Computed values

| Formula | Space group | Method | Calculated band gap [eV] |
|---|---|---|---|
| CsVSbI6 | P312 | HSE06 | 2.9 |